Simulation summary

When the Ta_Zr–Cl_O center in monoclinic ZrO2 (charge -1, spin 1/2, on the O site with 3 Zr at a mean 2.09 Å, about C1 symmetry, nucleus: Ta with 6 O at 2.09 to 2.32 Å and 1 Cl at 2.39 Å, part of the defect and with the most spin) is calculated with DD-PBE0 on HSE06 geometries (remark: transition-metal guests' couplings missed their lab check; this charge is never the stable one; the orbital term is left out, and may be large; the isotropic part lacks core polarization), the anisotropic hf constant b(¹⁸¹Ta) (defined by A∥ = a + 2b) is -52.7 MHz. When Ta on Hf's site next to interstitial H in monoclinic HfO2 [P21/c] (charge +1, spin 1/2, about C1 symmetry, nucleus: Ta with 7 O at 2.06 to 2.19 Å and 1 H at 2.35 Å, part of the defect and with the most spin) is calculated with r2SCAN on HSE06 geometries (remark: transition-metal guests' couplings missed their lab check; this charge is never the stable one; the orbital term is left out, and may be large; the isotropic part lacks core polarization; in a test radical the isotropic part was over 25% off the all-electron value), the anisotropic hf constant b(¹⁸¹Ta) (defined by A∥ = a + 2b) is -56.6 MHz.